First-principles data

Compound  Space group  Functional  Result
RbCdAs  P4/nmm  HSE06  calculated least direct gap 0.90 eV; calculated band gap with spin-orbit coupling 0.72 eV
Mn2Sc2Se5  R3m  r2SCAN+rVV10  calculated least direct gap 0.71 eV